DFT results

compound, symmetry, method, remark, net magnetic moment [μB/atom]
MgTi2O2(AsO4)2, #14, r2SCAN+rVV10, -, 0.00
MgBe12C5N2, #119, r2SCAN+rVV10, -, 0.00
PbO, #129, HSE, -, 0.00
CsMg6Ti11Cd3ZnB30, #157, GGA-PBEsol, -, 0.00
Sn12Ge4O31S, #42, HSE, -, 0.00
Sr2Si5N8, #31, r²SCAN, -, 0.00
CaV2O5, #59, r²SCAN, -, 0.00
TaB, Pnma, r²SCAN, -, 0.00
Mg4Zn3O7, #65, r²SCAN, -, 0.00
CsBa3Mg7Al9N16, #1, r²SCAN, -, 0.00
AlVO4, #2, r²SCAN, -, 0.00
CsIn9As8Te2, I-4m2, r²SCAN, -, 0.00
CaZn2P2, #164, r²SCAN, -, 0.00
Zr5NiSb3, #193, r²SCAN, -, 0.00
HgPdO2, C2/m, r2SCAN+rVV10, -, 0.00
KLi2Ti4Si8O24, #2, r²SCAN, the magnetic order is undecided, 0.08